Simulation summary

We ran HSE on Sc_Hf-Y_Zr in HfZrO4 (space group Pc, monoclinic) (polar orthorhombic phase, Hf and Zr in alternate (001) planes, charge -1, spin 1/2, about C1 symmetry, nucleus: O with 2 Hf at 2.04 to 2.24 Å and 1 Zr at 2.18 Å, 2.45 Å from the atom with the most spin) (remark: this charge is never the stable one) and found that its oxygen-17 hyperfine interaction tensor eigenvalue closest to zero is -1.14 MHz, its oxygen-17 hyperfine interaction tensor eigenvalue with the middle absolute value is -1.61 MHz, its largest-magnitude principal value of the ¹⁷O hyperfine tensor is -79.7 MHz and its core-polarisation term of the isotropic ¹⁷O HFCC is 22.3 MHz.

We ran HSE on Hf_Ga-Li_Ga in beta-Ga2O3 (charge +1, spin 1, on the Ga site with 4 O at a mean 1.84 Å and the Ga site with 6 O at a mean 2.00 Å, about C1 symmetry, nucleus: O with 2 Ga at 1.89 to 2.01 Å and 1 Li at 1.93 Å, 2.99 Å from the atom with the most spin) and found that its oxygen-17 hyperfine interaction tensor eigenvalue closest to zero is 33.9 MHz, its oxygen-17 hyperfine interaction tensor eigenvalue with the middle absolute value is 34.6 MHz, its largest-magnitude principal value of the ¹⁷O hyperfine tensor is -157 MHz and its core-polarisation term of the isotropic ¹⁷O HFCC is 54.5 MHz.

We ran HSE on B on Si's site next to interstitial H in HfSiO4 (space group I41/amd) (charge +1, spin 1/2, about C1 symmetry, nucleus: O with 1 Si at 1.63 Å and 2 Hf at 2.09 to 2.33 Å, 2.87 Å from the atom with the most spin) and found that its oxygen-17 hyperfine interaction tensor eigenvalue closest to zero is -0.18 MHz, its oxygen-17 hyperfine interaction tensor eigenvalue with the middle absolute value is -0.29 MHz, its largest-magnitude principal value of the ¹⁷O hyperfine tensor is -10.1 MHz and its core-polarisation term of the isotropic ¹⁷O HFCC is 2.47 MHz.

We ran HSE on a Mn_Ti center in tetragonal SrTiO3 (charge 0, spin 3/2, about C1 symmetry, nucleus: O with 1 Mn at 1.88 Å, 1 Ti at 2.04 Å and 3 Sr at 2.65 to 2.78 Å, 1.88 Å from the atom with the most spin) (remark: some of the distortion may be the host's own; its structure isn't quite that of the measured centre) and found that its oxygen-17 hyperfine interaction tensor eigenvalue closest to zero is -3.59 MHz, its oxygen-17 hyperfine interaction tensor eigenvalue with the middle absolute value is -3.80 MHz, its largest-magnitude principal value of the ¹⁷O hyperfine tensor is 8.17 MHz and its core-polarisation term of the isotropic ¹⁷O HFCC is 0.49 MHz.

When an Ag_Hf center in baddeleyite-type HfO2 (charge -2, spin 1/2, about C1 symmetry, nucleus: O with 2 Hf at 1.97 to 2.07 Å and 1 Ag at 2.07 Å, 2.07 Å from the atom with the most spin) is calculated with HSE, the oxygen-17 hyperfine interaction tensor eigenvalue closest to zero is -37.7 MHz, the oxygen-17 hyperfine interaction tensor eigenvalue with the middle absolute value is -38.1 MHz, the largest-magnitude principal value of the ¹⁷O hyperfine tensor is -92.3 MHz and the core-polarisation term of the isotropic ¹⁷O HFCC is 14.7 MHz.

We ran HSE on Cu_Zn-Si_Zn in wurtzite ZnO (space group P63mc, hexagonal) (charge +2, spin 1/2, about C1 symmetry, nucleus: O with 1 Cu at 1.89 Å and 3 Zn at 1.95 to 2.03 Å, 1.89 Å from the atom with the most spin) and found that its oxygen-17 hyperfine interaction tensor eigenvalue closest to zero is -2.33 MHz, its oxygen-17 hyperfine interaction tensor eigenvalue with the middle absolute value is -2.96 MHz, its largest-magnitude principal value of the ¹⁷O hyperfine tensor is -35.4 MHz and its core-polarisation term of the isotropic ¹⁷O HFCC is 8.56 MHz.

We ran HSE on Ga on Al's site next to Mg on Al's site in α-Al2O3 (space group R-3c) (charge 0, spin 1/2, about C1 symmetry, nucleus: O with 4 Al at 1.88 to 2.03 Å, 2.48 Å from the atom with the most spin) and found that its oxygen-17 hyperfine interaction tensor eigenvalue closest to zero is 5.77 MHz, its oxygen-17 hyperfine interaction tensor eigenvalue with the middle absolute value is 5.87 MHz, its largest-magnitude principal value of the ¹⁷O hyperfine tensor is -70.9 MHz and its core-polarisation term of the isotropic ¹⁷O HFCC is 21.3 MHz.

When C_Si-Zr_Si in low quartz (SiO2) (charge +1, spin 1/2, about C1 symmetry, nucleus: O with 1 Si at 1.68 Å, with the most spin) is calculated with HSE, the oxygen-17 hyperfine interaction tensor eigenvalue closest to zero is 90.0 MHz, the oxygen-17 hyperfine interaction tensor eigenvalue with the middle absolute value is 91.9 MHz, the largest-magnitude principal value of the ¹⁷O hyperfine tensor is -310 MHz and the core-polarisation term of the isotropic ¹⁷O HFCC is 112 MHz.

We ran HSE on N on O's site next to N on O's site in monoclinic ZrO2 (space group P21/c) (charge +1, spin 1/2, on the O site with 3 Zr at a mean 2.09 Å and the O site with 3 Zr at a mean 2.09 Å, about C1 symmetry, nucleus: O with 4 Zr at 2.16 to 2.28 Å, 5.09 Å from the atom with the most spin) and found that its oxygen-17 hyperfine interaction tensor eigenvalue closest to zero is -4.46 MHz, its oxygen-17 hyperfine interaction tensor eigenvalue with the middle absolute value is -4.54 MHz, its largest-magnitude principal value of the ¹⁷O hyperfine tensor is -7.86 MHz and its core-polarisation term of the isotropic ¹⁷O HFCC is 0.80 MHz.

We ran HSE on a Co_Ti center in anatase TiO2 (space group I41/amd, tetragonal) (charge -2, spin 3/2, about C2 symmetry, nucleus: O with 2 Ti at 1.83 to 1.91 Å and 1 Co at 2.03 Å, 2.03 Å from the atom with the most spin, mean of 2 alike) and found that its oxygen-17 hyperfine interaction tensor eigenvalue closest to zero is -13.5 MHz, its oxygen-17 hyperfine interaction tensor eigenvalue with the middle absolute value is -13.7 MHz, its largest-magnitude principal value of the ¹⁷O hyperfine tensor is -19.0 MHz and its core-polarisation term of the isotropic ¹⁷O HFCC is 0.86 MHz.

When a Si_La center in A-La2O3 (charge 0, spin 1/2, about Cs symmetry, nucleus: O with 4 La at 2.33 to 2.44 Å, 2.44 Å from the atom with the most spin, mean of 2 alike) is calculated with HSE (remark: this charge is never the stable one; probably depends on the cell's size), the oxygen-17 hyperfine interaction tensor eigenvalue closest to zero is 1.58 MHz, the oxygen-17 hyperfine interaction tensor eigenvalue with the middle absolute value is 1.81 MHz, the largest-magnitude principal value of the ¹⁷O hyperfine tensor is -11.0 MHz and the core-polarisation term of the isotropic ¹⁷O HFCC is 2.98 MHz.

When a Ti_Mg center in periclase (MgO) (charge +1, spin 1/2, about D4h symmetry, nucleus: O with 1 Ti at 2.01 Å and 5 Mg at 2.14 to 2.21 Å, 2.01 Å from the atom with the most spin, mean of 2 alike) is calculated with HSE, the oxygen-17 hyperfine interaction tensor eigenvalue closest to zero is 1.48 MHz, the oxygen-17 hyperfine interaction tensor eigenvalue with the middle absolute value is 2.58 MHz, the largest-magnitude principal value of the ¹⁷O hyperfine tensor is 2.58 MHz and the core-polarisation term of the isotropic ¹⁷O HFCC is -1.63 MHz.